According to r²SCAN+rVV10, the reaction SiCl3CH3(g) → SiCl2CH3* + Cl* (dissociative adsorption; SiCl2CH3 goes to the C atom and Cl to the Si atom) at two bonded surface atoms (bare Si and bare C) on (112̄0)-oriented 4H-SiC with an otherwise H-saturated surface (simulation cell of area 1.07 nm²) has a zero-point energy correction to the activation barrier from the adsorbed state of 0.01 eV, a ZPE correction to the TS energy (relative to separated reactants) of 0.03 eV, a zero-point energy correction to the adsorption energy before reaction of 0.02 eV and a ZPE correction to ΔEr, separated reactants → product of 0.08 eV.

According to r²SCAN+rVV10, the etch step (*Si)2SiBr2 + Br(g) → (*Si)SiBr3 + *Si• (Br• breaking the Si-Si back bond; once the site has reacted with 1 HBr) on Si(100)-(2×1):H with one H on each dimer atom (cell area 1.18 nm²) (remark: a structure isn't fully relaxed; its electronic state is in doubt) has a zero-point energy (ZPE) contribution to the barrier height, relative to the path's starting point of 0.00 eV.

According to r²SCAN+rVV10, the etch step (*O)2SiF2 + HCl(g) → (*O)SiClF2 + *OH (HCl breaking the Si-O back bond; once the site has reacted with 1 HF) on α-quartz SiO₂(101̄0) at 7.6 vicinal silanol groups/nm² (in-plane cell area of 1.31 nm²) has a ZPE correction to the activation energy from the adsorbed state of 0.04 eV, a zero-point energy correction to the TS energy with respect to the isolated reactants of 0.09 eV, a ZPE correction to the reactant adsorption energy of 0.05 eV and a zero-point term in the energy of reaction, referenced to the separated reactants of 0.13 eV.